Relaxed structures from a DFT study of the etch step (*O)2SiF2 + HF(g) + NH3(g) → (*O)SiF3 + *OH + NH3(g) (HF breaking the Si-O back bond, with NH3 as the proton's relay; once the site has reacted with 2 HF) on bare α-quartz SiO2(0001), closed by siloxane bridges

They can include metastable forms, forms that only their symmetry keeps from distorting, and reference structures, such as a clean host or a free molecule. Many lattices were held, and may come from another functional. Learned potentials proposed many of the starting structures, and made any amorphous part.

A slab (3 F, 20 H, 1 N, 77 O and 35 Si atoms), relaxed in r2SCAN+rVV10 with the first 56 atoms held:
136
Lattice="12.8783 0 0 -6.4392 11.153 0 0 0 25" pbc="T T F"
O 4.898 0.035 6
H 0.004 0.703 6.009
O 0.299 1.628 6
H 8.283 2.296 6.009
O 8.578 3.221 6
H 3.683 3.89 6.009
O 3.978 4.815 6
H -0.916 5.483 6.009
O -0.621 6.408 6
H 7.363 7.076 6.009
O 7.658 8.001 6
H 2.764 8.669 6.009
O 3.058 9.595 6
H -1.836 10.263 6.009
H 6.634 0.006 6.192
H 2.035 1.599 6.192
H 10.314 3.192 6.192
H 5.714 4.786 6.192
H 1.115 6.379 6.192
H -3.484 7.972 6.192
H 4.794 9.565 6.192
O 7.541 0.274 6.441
O 2.942 1.867 6.441
O -1.658 3.46 6.441
O 6.621 5.053 6.441
O 2.022 6.647 6.441
O -2.578 8.24 6.441
O 5.701 9.833 6.441
Si 4.106 0.968 7.098
Si -0.493 2.562 7.098
Si 7.786 4.155 7.098
Si 3.187 5.748 7.098
Si -1.413 7.341 7.098
Si 6.866 8.935 7.098
Si 2.267 10.528 7.098
O 9.677 0.513 7.697
O 5.077 2.107 7.697
O 0.478 3.7 7.697
O 8.757 5.293 7.697
O 4.157 6.887 7.697
O -0.442 8.48 7.697
O -5.042 10.073 7.697
O -0.869 1.538 8.291
O 7.41 3.131 8.291
O 2.81 4.724 8.291
O -1.789 6.317 8.291
O 6.49 7.911 8.291
O 1.891 9.504 8.291
O -2.709 11.097 8.291
Si 10.744 0.739 8.89
Si 6.144 2.333 8.89
Si 1.545 3.926 8.89
Si -3.054 5.519 8.89
Si 5.225 7.113 8.89
Si 0.625 8.706 8.89
Si -3.974 10.299 8.89
O 10.21 4.052 9.405
O 4.726 10.441 9.447
O 6.544 0.88 9.45
O 1.926 2.476 9.491
O 5.645 5.669 9.467
O 1.017 7.257 9.476
O -3.55 8.859 9.465
O 10.152 1.578 10.134
O 5.541 3.165 10.127
O 0.97 4.762 10.135
O -3.623 6.358 10.137
O 4.607 7.943 10.119
O 0.031 9.546 10.129
O -4.584 11.137 10.138
Si 1.866 1.474 10.745
Si 10.276 3.095 10.701
Si 5.574 4.663 10.719
Si 0.955 6.258 10.739
Si -3.602 7.856 10.72
Si 4.636 9.442 10.701
Si 0.041 11.044 10.716
H -0.45 2.959 11.376
O -1.278 3.431 11.53
O 5.912 9.74 11.648
O 5.182 0.007 11.684
O 7.743 0.244 11.659
O 0.544 1.639 11.722
O 3.1 1.8 11.729
O 4.28 4.783 11.688
O 6.848 4.963 11.669
O -0.34 6.325 11.705
O 2.223 6.604 11.686
O 7.971 7.963 11.676
O -2.349 8.204 11.682
O 3.348 9.586 11.671
O 9.099 3.351 11.774
Si 7.916 0.359 13.268
Si 3.261 1.893 13.344
Si 4.253 4.621 13.311
Si 7.012 5.027 13.281
Si -0.364 6.108 13.332
Si 2.353 6.697 13.303
Si 7.944 7.771 13.291
Si -2.199 8.265 13.296
Si 3.329 9.423 13.295
Si 6.078 9.827 13.255
Si -1.259 11.002 13.31
Si 0.533 1.403 13.356
Si 9.031 3.069 13.374
O 9.006 1.473 13.607
O -5.718 10.966 13.583
O 4.282 3.064 13.72
O 8.024 6.213 13.685
O 3.38 7.869 13.696
O -1.19 9.442 13.709
H -1.09 4.108 13.819
O -0.238 4.602 13.832
O 6.591 8.42 13.85
O 3.835 0.496 13.897
O 6.461 0.621 13.92
O 7.591 3.648 13.855
O 2.932 5.309 13.883
O 5.568 5.312 13.941
O -1.699 6.846 13.87
O 0.899 6.942 13.932
O 2 10.104 13.86
O 4.641 10.147 13.916
O 1.805 2.157 13.99
O -3.659 8.513 13.95
O -0.813 1.846 14.117
O 10.188 3.742 14.25
H 9.941 4.423 15.031
Si 11.714 1.837 15.691
H -3.057 6.321 15.737
F 10.254 1.391 16.025
N 9.734 5.397 16.146
F -0.202 0.804 16.389
F -0.908 3.22 16.388
H 8.839 5.336 16.617
H -2.409 5.284 16.837

A slab (3 F, 20 H, 1 N, 77 O and 35 Si atoms), relaxed in r2SCAN+rVV10 with the first 56 atoms held:
136
Lattice="12.8783 0 0 -6.4392 11.153 0 0 0 25" pbc="T T F"
O 4.898 0.035 6
H 0.004 0.703 6.009
O 0.299 1.628 6
H 8.283 2.296 6.009
O 8.578 3.221 6
H 3.683 3.89 6.009
O 3.978 4.815 6
H -0.916 5.483 6.009
O -0.621 6.408 6
H 7.363 7.076 6.009
O 7.658 8.001 6
H 2.764 8.669 6.009
O 3.058 9.595 6
H -1.836 10.263 6.009
H 6.634 0.006 6.192
H 2.035 1.599 6.192
H 10.314 3.192 6.192
H 5.714 4.786 6.192
H 1.115 6.379 6.192
H -3.484 7.972 6.192
H 4.794 9.565 6.192
O 7.541 0.274 6.441
O 2.942 1.867 6.441
O -1.658 3.46 6.441
O 6.621 5.053 6.441
O 2.022 6.647 6.441
O -2.578 8.24 6.441
O 5.701 9.833 6.441
Si 4.106 0.968 7.098
Si -0.493 2.562 7.098
Si 7.786 4.155 7.098
Si 3.187 5.748 7.098
Si -1.413 7.341 7.098
Si 6.866 8.935 7.098
Si 2.267 10.528 7.098
O 9.677 0.513 7.697
O 5.077 2.107 7.697
O 0.478 3.7 7.697
O 8.757 5.293 7.697
O 4.157 6.887 7.697
O -0.442 8.48 7.697
O -5.042 10.073 7.697
O -0.869 1.538 8.291
O 7.41 3.131 8.291
O 2.81 4.724 8.291
O -1.789 6.317 8.291
O 6.49 7.911 8.291
O 1.891 9.504 8.291
O -2.709 11.097 8.291
Si 10.744 0.739 8.89
Si 6.144 2.333 8.89
Si 1.545 3.926 8.89
Si -3.054 5.519 8.89
Si 5.225 7.113 8.89
Si 0.625 8.706 8.89
Si -3.974 10.299 8.89
O 10.17 4.059 9.439
O 1.094 7.274 9.445
O -3.558 8.851 9.449
O 6.545 0.881 9.46
O 1.896 2.475 9.513
O 5.662 5.675 9.471
O 4.72 10.45 9.473
O 10.108 1.57 10.127
O 5.525 3.165 10.115
O 0.997 4.795 10.121
O -3.622 6.365 10.136
O 4.62 7.946 10.124
O 0.037 9.54 10.134
O -4.565 11.129 10.142
Si 10.339 3.071 10.69
Si 5.59 4.657 10.714
Si 0.985 6.289 10.71
Si -3.622 7.865 10.717
Si 4.634 9.438 10.72
Si 0.044 11.039 10.721
Si 1.893 1.459 10.762
O -1.041 3.304 11.219
H -0.436 2.534 11.333
O -0.352 6.455 11.605
O 7.746 0.25 11.667
O 3.145 1.809 11.71
O 4.304 4.805 11.687
O 6.888 4.892 11.651
O 2.219 6.586 11.715
O 7.942 7.971 11.665
O -2.384 8.237 11.686
O 3.335 9.537 11.685
O 5.892 9.765 11.682
O -1.251 11.137 11.692
O 0.6 1.53 11.779
O 9.355 3.389 11.928
H -0.652 4.053 12.585
Si -0.407 6.113 13.211
Si 7.897 0.327 13.281
Si 3.293 1.894 13.328
Si 4.289 4.606 13.307
Si 7.05 5.01 13.263
Si 2.324 6.628 13.335
Si 7.933 7.768 13.284
Si -2.227 8.251 13.303
Si 3.292 9.367 13.306
Si 6.049 9.821 13.291
Si -1.27 10.973 13.317
Si 0.563 1.385 13.45
O -0.308 4.526 13.385
Si 9.073 3.023 13.482
O 8.048 6.207 13.642
O 8.998 1.422 13.66
O 4.345 3.044 13.689
O 3.317 7.825 13.749
O -1.201 9.415 13.723
O -5.766 10.947 13.695
O -1.728 6.808 13.81
O 3.825 0.48 13.884
O 6.448 0.598 13.93
O -0.84 1.949 13.943
O 7.634 3.639 13.851
O 2.957 5.259 13.897
O 5.606 5.302 13.924
O 6.572 8.401 13.859
O -3.684 8.525 13.946
O 1.961 10.059 13.855
O 4.596 10.086 13.95
O 1.849 2.186 13.973
O 0.855 6.819 13.954
O 10.159 3.581 14.527
Si -1.502 2.743 15.187
F -0.594 3.701 16.018
F 0.528 1.147 16.145
F 10.727 1.703 16.184
H 0.075 0.278 16.425
H 6.126 9.344 16.439
H 4.822 10.335 16.439
N 5.761 10.217 16.806
H 5.696 10.128 17.814

A slab (3 F, 20 H, 1 N, 77 O and 35 Si atoms), relaxed in r2SCAN+rVV10 with the first 56 atoms held:
136
Lattice="12.8783 0 0 -6.4392 11.153 0 0 0 25" pbc="T T F"
O 4.898 0.035 6
H 0.004 0.703 6.009
O 0.299 1.628 6
H 8.283 2.296 6.009
O 8.578 3.221 6
H 3.683 3.89 6.009
O 3.978 4.815 6
H -0.916 5.483 6.009
O -0.621 6.408 6
H 7.363 7.076 6.009
O 7.658 8.001 6
H 2.764 8.669 6.009
O 3.058 9.595 6
H -1.836 10.263 6.009
H 6.634 0.006 6.192
H 2.035 1.599 6.192
H 10.314 3.192 6.192
H 5.714 4.786 6.192
H 1.115 6.379 6.192
H -3.484 7.972 6.192
H 4.794 9.565 6.192
O 7.541 0.274 6.441
O 2.942 1.867 6.441
O -1.658 3.46 6.441
O 6.621 5.053 6.441
O 2.022 6.647 6.441
O -2.578 8.24 6.441
O 5.701 9.833 6.441
Si 4.106 0.968 7.098
Si -0.493 2.562 7.098
Si 7.786 4.155 7.098
Si 3.187 5.748 7.098
Si -1.413 7.341 7.098
Si 6.866 8.935 7.098
Si 2.267 10.528 7.098
O 9.677 0.513 7.697
O 5.077 2.107 7.697
O 0.478 3.7 7.697
O 8.757 5.293 7.697
O 4.157 6.887 7.697
O -0.442 8.48 7.697
O -5.042 10.073 7.697
O -0.869 1.538 8.291
O 7.41 3.131 8.291
O 2.81 4.724 8.291
O -1.789 6.317 8.291
O 6.49 7.911 8.291
O 1.891 9.504 8.291
O -2.709 11.097 8.291
Si 10.744 0.739 8.89
Si 6.144 2.333 8.89
Si 1.545 3.926 8.89
Si -3.054 5.519 8.89
Si 5.225 7.113 8.89
Si 0.625 8.706 8.89
Si -3.974 10.299 8.89
O 10.187 4.058 9.427
O 1.083 7.267 9.438
O -3.554 8.851 9.443
O 6.541 0.877 9.455
O 1.901 2.476 9.516
O 5.645 5.672 9.476
O 4.724 10.457 9.482
O 10.102 1.572 10.121
O 5.53 3.164 10.118
O 0.985 4.787 10.123
O -3.624 6.361 10.137
O 4.631 7.955 10.125
O 0.037 9.537 10.136
O -4.563 11.129 10.145
Si 10.309 3.072 10.683
Si 5.574 4.657 10.726
Si 0.976 6.285 10.704
Si -3.626 7.864 10.711
Si 4.641 9.444 10.733
Si 0.042 11.039 10.719
Si 1.895 1.459 10.761
H -0.459 2.55 11.319
O -1.091 3.302 11.277
O -0.366 6.441 11.598
O 7.743 0.251 11.664
O 3.123 1.807 11.736
O 4.266 4.773 11.679
O 6.849 4.913 11.679
O 2.203 6.595 11.709
O 7.942 7.991 11.654
O -2.381 8.231 11.676
O 3.338 9.533 11.693
O 5.893 9.787 11.699
O -1.256 11.137 11.69
O 0.586 1.538 11.768
O 9.29 3.389 11.887
H -0.683 4.053 12.604
Si -0.411 6.114 13.203
Si 7.899 0.322 13.278
Si 4.26 4.607 13.305
Si 7.012 5.019 13.307
Si 2.313 6.633 13.331
Si 7.923 7.758 13.272
Si -2.235 8.256 13.29
Si 3.291 9.363 13.318
Si 6.037 9.811 13.317
Si -1.266 10.972 13.316
Si 0.552 1.379 13.421
Si 3.287 1.886 13.353
Si 9.012 3.024 13.442
O -0.328 4.529 13.402
O 9 1.425 13.645
O 8.066 6.196 13.596
O 4.319 3.049 13.714
O 3.311 7.818 13.748
O -1.205 9.411 13.718
O -5.788 10.955 13.727
O 7.572 3.605 13.816
O -1.736 6.808 13.808
O 6.567 8.386 13.844
O 1.951 10.052 13.85
O 3.829 0.472 13.894
O 6.449 0.597 13.928
O 2.911 5.246 13.879
O 5.556 5.334 13.913
O 0.839 6.831 13.946
O -3.689 8.513 13.942
O -0.8 1.948 14.034
O 1.835 2.14 14.013
O 4.586 10.088 13.958
O 10.122 3.617 14.455
Si -1.559 2.81 15.162
H -2.694 6.089 15.645
F -0.655 3.775 16.005
F 7.34 5.252 16.134
F 10.732 1.793 16.208
H 8.262 5.566 16.322
N -3.17 6.073 16.543
H -3.145 7.016 16.916
H -2.624 5.488 17.166

A slab (3 F, 20 H, 1 N, 77 O and 35 Si atoms), relaxed in r2SCAN+rVV10 with the first 56 atoms held:
136
Lattice="12.8783 0 0 -6.4392 11.153 0 0 0 25" pbc="T T F"
O 4.898 0.035 6
H 0.004 0.703 6.009
O 0.299 1.628 6
H 8.283 2.296 6.009
O 8.578 3.221 6
H 3.683 3.89 6.009
O 3.978 4.815 6
H -0.916 5.483 6.009
O -0.621 6.408 6
H 7.363 7.076 6.009
O 7.658 8.001 6
H 2.764 8.669 6.009
O 3.058 9.595 6
H -1.836 10.263 6.009
H 6.634 0.006 6.192
H 2.035 1.599 6.192
H 10.314 3.192 6.192
H 5.714 4.786 6.192
H 1.115 6.379 6.192
H -3.484 7.972 6.192
H 4.794 9.565 6.192
O 7.541 0.274 6.441
O 2.942 1.867 6.441
O -1.658 3.46 6.441
O 6.621 5.053 6.441
O 2.022 6.647 6.441
O -2.578 8.24 6.441
O 5.701 9.833 6.441
Si 4.106 0.968 7.098
Si -0.493 2.562 7.098
Si 7.786 4.155 7.098
Si 3.187 5.748 7.098
Si -1.413 7.341 7.098
Si 6.866 8.935 7.098
Si 2.267 10.528 7.098
O 9.677 0.513 7.697
O 5.077 2.107 7.697
O 0.478 3.7 7.697
O 8.757 5.293 7.697
O 4.157 6.887 7.697
O -0.442 8.48 7.697
O -5.042 10.073 7.697
O -0.869 1.538 8.291
O 7.41 3.131 8.291
O 2.81 4.724 8.291
O -1.789 6.317 8.291
O 6.49 7.911 8.291
O 1.891 9.504 8.291
O -2.709 11.097 8.291
Si 10.744 0.739 8.89
Si 6.144 2.333 8.89
Si 1.545 3.926 8.89
Si -3.054 5.519 8.89
Si 5.225 7.113 8.89
Si 0.625 8.706 8.89
Si -3.974 10.299 8.89
O 6.535 0.876 9.45
O 10.164 4.058 9.435
O 1.096 7.273 9.439
O 1.901 2.475 9.507
O 5.663 5.677 9.484
O -3.56 8.849 9.45
O 4.725 10.449 9.468
O 10.127 1.576 10.13
O 5.531 3.164 10.119
O 0.985 4.794 10.117
O -3.627 6.36 10.138
O 4.626 7.95 10.124
O 0.029 9.536 10.133
O -4.572 11.126 10.14
Si 10.337 3.079 10.697
Si 5.593 4.654 10.722
Si 0.989 6.287 10.702
Si -3.632 7.859 10.71
Si 4.636 9.445 10.724
Si 0.033 11.038 10.715
Si 1.868 1.46 10.757
H -0.434 2.614 11.336
O -1.069 3.366 11.265
O -0.348 6.477 11.601
O 7.728 0.26 11.659
O 0.559 1.551 11.744
O 3.111 1.802 11.72
O 4.314 4.791 11.704
O 6.896 4.883 11.662
O 2.226 6.569 11.703
O 7.939 7.958 11.669
O -2.391 8.228 11.682
O 3.327 9.549 11.672
O 5.89 9.766 11.693
O -1.27 11.134 11.68
O 9.321 3.374 11.913
H -0.692 4.039 12.744
Si -0.365 6.14 13.201
Si 7.885 0.323 13.275
Si 3.232 1.877 13.341
Si 4.279 4.582 13.323
Si 7.057 4.978 13.271
Si 2.351 6.645 13.321
Si 7.905 7.78 13.283
Si -2.231 8.27 13.287
Si 3.286 9.384 13.298
Si 6.027 9.851 13.312
Si -1.286 10.991 13.307
Si 0.465 1.422 13.418
O -0.258 4.575 13.449
Si 9.135 2.996 13.483
O 8.988 1.404 13.657
O 4.29 3.023 13.711
O 8.016 6.216 13.68
O 3.35 7.833 13.716
O -1.214 9.428 13.719
O -5.788 10.982 13.697
O -1.703 6.83 13.826
O 1.925 10.037 13.824
O 3.799 0.467 13.882
O 6.431 0.608 13.92
O -0.913 1.953 13.943
O 7.71 3.659 13.894
O 5.615 5.24 13.947
O 2.962 5.276 13.902
O 0.879 6.876 13.935
O 6.564 8.423 13.861
O 4.572 10.111 13.943
O 1.79 2.156 13.98
O -3.683 8.485 13.965
O 10.24 3.551 14.488
H -2.537 6.169 15.349
Si -1.525 2.686 15.41
H 8.813 5.708 15.716
F -0.064 3.144 15.878
F 10.848 1.305 16.024
N -3.135 5.825 16.116
H -2.761 4.878 16.443
F 10.724 3.554 16.779
H -3.16 6.503 16.872

A slab (3 F, 20 H, 1 N, 77 O and 35 Si atoms), relaxed in r2SCAN+rVV10 with the first 56 atoms held:
136
Lattice="12.8783 0 0 -6.4392 11.153 0 0 0 25" pbc="T T F"
O 4.898 0.035 6
H 0.004 0.703 6.009
O 0.299 1.628 6
H 8.283 2.296 6.009
O 8.578 3.221 6
H 3.683 3.89 6.009
O 3.978 4.815 6
H -0.916 5.483 6.009
O -0.621 6.408 6
H 7.363 7.076 6.009
O 7.658 8.001 6
H 2.764 8.669 6.009
O 3.058 9.595 6
H -1.836 10.263 6.009
H 6.634 0.006 6.192
H 2.035 1.599 6.192
H 10.314 3.192 6.192
H 5.714 4.786 6.192
H 1.115 6.379 6.192
H -3.484 7.972 6.192
H 4.794 9.565 6.192
O 7.541 0.274 6.441
O 2.942 1.867 6.441
O -1.658 3.46 6.441
O 6.621 5.053 6.441
O 2.022 6.647 6.441
O -2.578 8.24 6.441
O 5.701 9.833 6.441
Si 4.106 0.968 7.098
Si -0.493 2.562 7.098
Si 7.786 4.155 7.098
Si 3.187 5.748 7.098
Si -1.413 7.341 7.098
Si 6.866 8.935 7.098
Si 2.267 10.528 7.098
O 9.677 0.513 7.697
O 5.077 2.107 7.697
O 0.478 3.7 7.697
O 8.757 5.293 7.697
O 4.157 6.887 7.697
O -0.442 8.48 7.697
O -5.042 10.073 7.697
O -0.869 1.538 8.291
O 7.41 3.131 8.291
O 2.81 4.724 8.291
O -1.789 6.317 8.291
O 6.49 7.911 8.291
O 1.891 9.504 8.291
O -2.709 11.097 8.291
Si 10.744 0.739 8.89
Si 6.144 2.333 8.89
Si 1.545 3.926 8.89
Si -3.054 5.519 8.89
Si 5.225 7.113 8.89
Si 0.625 8.706 8.89
Si -3.974 10.299 8.89
O 10.148 4.06 9.449
O -3.56 8.848 9.446
O 6.536 0.877 9.451
O 1.896 2.471 9.502
O 5.665 5.681 9.492
O 1.102 7.28 9.453
O 4.72 10.451 9.478
O 10.13 1.577 10.135
O 5.529 3.164 10.12
O 1.007 4.799 10.124
O -3.631 6.362 10.135
O 4.626 7.951 10.126
O 0.016 9.534 10.128
O -4.561 11.122 10.146
Si 10.358 3.078 10.703
Si 5.601 4.652 10.726
Si 0.997 6.29 10.713
Si -3.634 7.861 10.707
Si 4.632 9.443 10.731
Si 0.021 11.035 10.711
Si 1.875 1.458 10.753
O -1.022 3.367 11.202
H -0.415 2.6 11.314
O -0.341 6.474 11.612
O 7.719 0.238 11.658
O 0.565 1.526 11.739
O 3.113 1.822 11.714
O 4.325 4.794 11.714
O 6.91 4.866 11.663
O 2.229 6.57 11.723
O 7.936 7.965 11.664
O -2.391 8.227 11.676
O 3.324 9.537 11.685
O 5.881 9.767 11.706
O -1.282 11.143 11.674
O 9.394 3.373 11.962
H -0.678 4.041 12.699
Si -0.372 6.132 13.212
Si 7.873 0.308 13.272
Si 3.227 1.89 13.335
Si 4.294 4.585 13.331
Si 7.078 4.971 13.272
Si 2.35 6.637 13.341
Si 7.907 7.776 13.279
Si -2.231 8.274 13.281
Si 3.276 9.376 13.311
Si 6.018 9.841 13.324
Si -1.299 10.999 13.3
Si 0.469 1.412 13.41
O -0.281 4.559 13.439
Si 9.148 2.969 13.519
O 8.99 1.376 13.643
O 4.29 3.025 13.721
O 8.034 6.214 13.668
O 3.341 7.83 13.744
O -1.221 9.437 13.711
O -5.814 10.985 13.722
O -0.95 2.002 13.825
O -1.702 6.839 13.826
O 1.911 10.025 13.833
O 3.784 0.476 13.873
O 6.423 0.611 13.916
O 7.72 3.647 13.896
O 5.636 5.233 13.95
O 2.978 5.274 13.92
O 6.565 8.416 13.865
O 1.777 2.18 13.959
O 0.877 6.847 13.959
O -3.684 8.492 13.956
O 4.563 10.104 13.96
O 10.209 3.488 14.595
Si -1.373 2.521 15.383
H -2.603 6.319 15.446
H 9.869 4.699 15.458
F -0.06 1.737 16
N -3.067 5.617 16.033
F 10.432 1.631 16.166
F -0.997 3.875 16.201
H 8.852 5.894 16.218
H -2.54 5.474 16.89

A slab (3 F, 17 H, 77 O and 35 Si atoms), relaxed in r2SCAN+rVV10 with the first 56 atoms held:
132
Lattice="12.8783 0 0 -6.4392 11.153 0 0 0 25" pbc="T T F"
O 4.898 0.035 6
H 0.004 0.703 6.009
O 0.299 1.628 6
H 8.283 2.296 6.009
O 8.578 3.221 6
H 3.683 3.89 6.009
O 3.978 4.815 6
H -0.916 5.483 6.009
O -0.621 6.408 6
H 7.363 7.076 6.009
O 7.658 8.001 6
H 2.764 8.669 6.009
O 3.058 9.595 6
H -1.836 10.263 6.009
H 6.634 0.006 6.192
H 2.035 1.599 6.192
H 10.314 3.192 6.192
H 5.714 4.786 6.192
H 1.115 6.379 6.192
H -3.484 7.972 6.192
H 4.794 9.565 6.192
O 7.541 0.274 6.441
O 2.942 1.867 6.441
O -1.658 3.46 6.441
O 6.621 5.053 6.441
O 2.022 6.647 6.441
O -2.578 8.24 6.441
O 5.701 9.833 6.441
Si 4.106 0.968 7.098
Si -0.493 2.562 7.098
Si 7.786 4.155 7.098
Si 3.187 5.748 7.098
Si -1.413 7.341 7.098
Si 6.866 8.935 7.098
Si 2.267 10.528 7.098
O 9.677 0.513 7.697
O 5.077 2.107 7.697
O 0.478 3.7 7.697
O 8.757 5.293 7.697
O 4.157 6.887 7.697
O -0.442 8.48 7.697
O -5.042 10.073 7.697
O -0.869 1.538 8.291
O 7.41 3.131 8.291
O 2.81 4.724 8.291
O -1.789 6.317 8.291
O 6.49 7.911 8.291
O 1.891 9.504 8.291
O -2.709 11.097 8.291
Si 10.744 0.739 8.89
Si 6.144 2.333 8.89
Si 1.545 3.926 8.89
Si -3.054 5.519 8.89
Si 5.225 7.113 8.89
Si 0.625 8.706 8.89
Si -3.974 10.299 8.89
O 1.088 7.269 9.437
O -3.555 8.85 9.441
O 6.55 0.884 9.466
O 1.91 2.474 9.504
O 10.132 4.059 9.459
O 5.643 5.667 9.464
O 4.712 10.452 9.483
O 10.102 1.569 10.129
O 5.506 3.157 10.108
O 1.012 4.795 10.127
O -3.621 6.369 10.135
O 4.634 7.949 10.13
O 0.073 9.548 10.149
O -4.555 11.124 10.145
Si 1.907 1.457 10.749
Si 10.354 3.063 10.693
Si 5.568 4.649 10.704
Si 0.982 6.291 10.705
Si -3.63 7.869 10.713
Si 4.625 9.441 10.736
Si 0.065 11.051 10.738
O -0.989 3.301 11.113
H -0.412 2.515 11.272
O 6.876 4.88 11.627
O -0.367 6.451 11.586
O 7.75 0.314 11.693
O 0.599 1.515 11.742
O 3.137 1.811 11.72
O 4.284 4.783 11.683
O 2.201 6.59 11.723
O 7.929 7.982 11.651
O -2.393 8.243 11.684
O 3.313 9.515 11.689
O 5.868 9.793 11.709
O -1.239 11.127 11.703
O 9.459 3.371 12
H -0.654 4.083 12.424
Si 7.028 5.004 13.238
Si -0.446 6.099 13.187
Si 7.889 0.354 13.314
Si 3.266 1.877 13.342
O -0.405 4.496 13.302
Si 4.266 4.592 13.304
Si 2.295 6.616 13.344
Si 7.905 7.771 13.272
Si -2.252 8.252 13.303
Si 3.254 9.359 13.316
Si 6.001 9.823 13.329
Si -1.275 10.964 13.329
Si 0.505 1.398 13.403
Si 9.071 3.026 13.533
O 8.029 6.202 13.603
O 4.307 3.034 13.711
O -1.217 9.403 13.734
O 8.987 1.438 13.754
O 7.598 3.619 13.812
O -1.765 6.791 13.793
O 3.263 7.82 13.77
O 6.547 8.396 13.844
O 1.918 10.06 13.842
O -5.85 10.982 13.751
O 3.807 0.462 13.883
O -0.874 1.992 13.935
O 2.931 5.244 13.89
O 5.587 5.293 13.904
O -3.71 8.522 13.938
O 6.428 0.604 13.952
O 1.811 2.147 13.983
H -0.875 2.964 14.04
O 0.815 6.765 13.954
O 4.546 10.075 13.965
O 10.054 3.73 14.597
Si 10.244 4.424 16.023
F -1.161 4.945 16.132
F 9.26 5.623 16.227
F 9.999 3.391 17.174

A slab (3 F, 17 H, 77 O and 35 Si atoms), relaxed in r2SCAN+rVV10 with the first 56 atoms held:
132
Lattice="12.8783 0 0 -6.4392 11.153 0 0 0 25" pbc="T T F"
O 4.898 0.035 6
H 0.004 0.703 6.009
O 0.299 1.628 6
H 8.283 2.296 6.009
O 8.578 3.222 6
H 3.683 3.89 6.009
O 3.978 4.815 6
H -0.916 5.483 6.009
O -0.621 6.408 6
H 7.363 7.076 6.009
O 7.658 8.001 6
H 2.764 8.669 6.009
O 3.058 9.595 6
H -1.836 10.263 6.009
H 6.634 0.006 6.192
H 2.035 1.599 6.192
H 10.314 3.192 6.192
H 5.714 4.786 6.192
H 1.115 6.379 6.192
H -3.484 7.972 6.192
H 4.794 9.565 6.192
O 7.541 0.274 6.441
O 2.942 1.867 6.441
O -1.658 3.46 6.441
O 6.621 5.054 6.441
O 2.022 6.647 6.441
O -2.578 8.24 6.441
O 5.701 9.833 6.441
Si 4.106 0.968 7.098
Si -0.493 2.562 7.098
Si 7.786 4.155 7.098
Si 3.186 5.748 7.098
Si -1.413 7.342 7.098
Si 6.866 8.935 7.098
Si 2.267 10.528 7.098
O 9.677 0.514 7.697
O 5.077 2.107 7.697
O 0.478 3.7 7.697
O 8.757 5.293 7.697
O 4.157 6.887 7.697
O -0.442 8.48 7.697
O -5.042 10.073 7.697
O -0.869 1.538 8.291
O 7.41 3.131 8.291
O 2.81 4.724 8.291
O -1.789 6.317 8.291
O 6.49 7.911 8.291
O 1.891 9.504 8.291
O -2.709 11.097 8.291
Si 10.744 0.739 8.89
Si 6.144 2.333 8.89
Si 1.545 3.926 8.89
Si -3.054 5.519 8.89
Si 5.224 7.113 8.89
Si 0.625 8.706 8.89
Si -3.974 10.299 8.89
O 1.087 7.269 9.437
O -3.557 8.85 9.444
O 6.55 0.884 9.466
O 1.909 2.474 9.504
O 10.136 4.058 9.457
O 5.642 5.667 9.464
O 4.713 10.451 9.483
O 10.103 1.569 10.129
O 5.509 3.157 10.111
O 1.009 4.794 10.127
O -3.621 6.368 10.136
O 4.634 7.949 10.131
O -4.557 11.124 10.145
O 0.074 9.548 10.15
Si 1.906 1.457 10.749
Si 10.352 3.063 10.693
Si 5.568 4.65 10.705
Si 0.981 6.291 10.704
Si -3.63 7.868 10.715
Si 4.625 9.442 10.736
Si 0.065 11.052 10.738
O -0.995 3.303 11.123
H -0.414 2.517 11.275
O 6.875 4.886 11.629
O -0.367 6.45 11.587
O 7.75 0.314 11.693
O 0.598 1.517 11.742
O 3.137 1.809 11.72
O 4.282 4.782 11.682
O 2.201 6.591 11.72
O 7.929 7.978 11.655
O -2.393 8.242 11.686
O 3.313 9.518 11.689
O 5.869 9.792 11.709
O -1.239 11.128 11.701
O 9.447 3.371 11.993
H -0.655 4.083 12.43
Si 7.025 5.007 13.241
Si -0.445 6.1 13.188
Si 7.888 0.355 13.315
Si 3.266 1.876 13.341
O -0.401 4.498 13.307
Si 4.264 4.591 13.303
Si 2.296 6.618 13.341
Si 7.905 7.77 13.276
Si -2.251 8.252 13.305
Si 3.255 9.36 13.316
Si 6.002 9.824 13.329
Si -1.275 10.964 13.327
Si 0.505 1.4 13.404
Si 9.065 3.028 13.528
O 8.026 6.202 13.612
O 4.307 3.034 13.71
O -1.216 9.404 13.733
O 8.986 1.44 13.753
O 7.592 3.619 13.811
O -1.763 6.792 13.796
O 3.266 7.82 13.767
O 6.547 8.398 13.846
O 1.92 10.061 13.843
O -5.851 10.983 13.75
O 3.807 0.461 13.882
O -0.873 1.994 13.94
O 2.929 5.244 13.889
O 5.583 5.295 13.905
O -3.708 8.52 13.941
O 6.427 0.604 13.951
O 1.812 2.148 13.983
H -0.873 2.967 14.043
O 0.817 6.769 13.953
O 4.547 10.076 13.965
O 10.052 3.737 14.585
Si 10.238 4.403 16.025
F -1.171 4.934 16.141
F 9.244 5.589 16.256
F 10.003 3.345 17.154
